Calculated properties

Compound	System	Method	Remark	Surface formation energy [J m⁻²]
C11b Ni2Ta(001) surface	15.6 Å film	PBE	doubtful: it includes the strain energy of another functional's geometry	2.39